DFT results

crystal; space group; theory; atomic volume [Å³ per atom]
SrCa2Zn2; Cmmm; rev-vdW-DF2; 31.4